{"formula": "half-Heusler TiPtGe", "case": "uniaxial strain ∥ [111]: +2%, transverse dimensions constant", "xc": "revPBE0", "calculated band gap [eV]": 2.22}
{"formula": "HfMoSi", "sg": "Ima2, No. 46", "xc": "DFT (r2SCAN)", "density [g/cm³]": 10.28, "mean distance to the nearest neighbour [Å]": 2.607, "lattice constant a [Å]": 5.080, "lattice constant b [Å]": 6.267, "lattice constant c [Å]": 6.141, "mean distance from the Mo site to its 4 nearest neighbours [Å]": 2.613}
{"formula": "Cu2Ga2SeTe3", "sg": "C2", "case": "-3.6% biaxial strain in the (001) plane, other dimensions held", "xc": "PET-OMat-S (machine-learned potential)", "lowest optical phonon at the zone centre (negative if imaginary) [cm⁻¹]": 44.36}
{"formula": "BaSrZn2SiGe", "sg": "P3m1", "xc": "hybrid DFT (HSE06)", "formation energy [eV per atom]": -0.49}
{"formula": "RbK3S2", "sg": "P-4m2, No. 115", "xc": "DFT-PBEsol", "lowest optical phonon at the zone centre (negative if imaginary) [cm⁻¹]": 66.28, "mean electronic relative permittivity": 3.196, "long-wavelength refractive index (mean over directions)": 1.788, "birefringence (extraordinary less ordinary index)": 0.001}
{"formula": "TaAu2", "sg": "P6/mmm, No. 191", "xc": "hybrid DFT (HSE06)", "density of states within about 0.2 eV of the Fermi level [states/eV per atom]": 0.234, "mean Fermi velocity [10⁵ m/s]": 7.739, "shear modulus (Hill average) [GPa]": 69.93, "Young's modulus (Hill average) [GPa]": 188.5, "elastic constant C11 [GPa]": 333.8, "elastic constant C12 [GPa]": 172.2}
{"formula": "Mg3Cd", "sg": "Fm-3m", "xc": "hybrid DFT (HSE06)", "density of states within about 0.2 eV of the Fermi level [states/eV per atom]": 0.376, "mean Fermi velocity [10⁵ m/s]": 12.16}
{"formula": "RbNaH2I4", "sg": "I222, No. 23", "xc": "HISS", "remark": "without LO-TO splitting", "highest zone-center phonon frequency [cm⁻¹]": 664}
{"formula": "ScZrCu2", "sg": "P4mm", "xc": "DFT-PBEsol", "elastic Debye temperature [K]": 345.2}
{"formula": "Ni5Ag3", "sg": "Cmmm, No. 65", "case": "fixed Pd5Ag3 cell", "xc": "DFT-PBEsol", "spin polarisation near the Fermi level [%]": -76.67, "largest spin moment on one atom [μB]": 0.659}
{"formula": "SiGe", "sg": "Pmma, No. 51", "case": "(010) biaxial strain, ε_∥ = +4.5%, ε_⊥ = 0", "xc": "GFN1-xTB (tight binding)", "calculated band gap [eV]": 0.00, "measured": "Si0.5Ge0.5 (alloy, amorphous): optical gap 1.43 eV (film, hydrogenated a-Si,Ge:H, about 50 at.% Ge, magnetron sputtered, Tauc plot)"}
{"formula": "RuCuP", "sg": "F-43m, No. 216", "case": "fixed RuPdP cell", "xc": "SOGGA", "remark": "without LO-TO splitting", "highest zone-center phonon frequency [cm⁻¹]": 335}
{"formula": "SnGe5N8", "sg": "Pm, No. 6", "xc": "DFT-PBEsol", "static dielectric constant": 11.8}
{"formula": "Pb2HgSnSe4", "sg": "P2/m", "xc": "DFT (LDA)", "density of states within about 0.2 eV of the Fermi level [states/eV per atom]": 0.168, "shear modulus (Hill average) [GPa]": 22.40, "Young's modulus (Hill average) [GPa]": 59.98, "Poisson's ratio (Hill average)": 0.339, "longitudinal speed of sound in a polycrystal [km/s]": 3.274, "transverse speed of sound in a polycrystal [km/s]": 1.617}
{"formula": "Ba2MnTeO6", "sg": "Fm-3m", "case": "+1.5% biaxial strain in the (001) plane", "xc": "DFT (r2SCAN)", "remark": "not the ground state", "net magnetic moment [μB per atom]": 0.50}
{"formula": "Ga3NPAs", "sg": "Cm, No. 8", "xc": "DFT (r2SCAN)", "volume [Å³ per atom]": 17.6}